hexagonal Ge<sub>2</sub>Pd<sub>3</sub>SiTi<sub>3</sub> [P-62m, no. 189] by r2SCAN → mass per unit volume 7.698 g/cc, average nearest-neighbor distance 2.551 Å, unit-cell parameter a 6.564 Å, c 3.678 Å, mean bond length at the Ge site for 9-fold coordination 2.637 Å, mean bond length at the Si site for 9-fold coordination 2.546 Å
rhombohedral intermetallic Ta<sub>3</sub>V<sub>3</sub>CrGa [R3, no. 146] by r2SCAN → mass per unit volume 11.31 g/cc, average nearest-neighbor distance 2.485 Å, unit-cell parameter a 6.970 Å, c 8.556 Å, mean bond length at the V site for 14-fold coordination 2.863 Å, mean bond length at the Ta site for 14-fold coordination 2.870 Å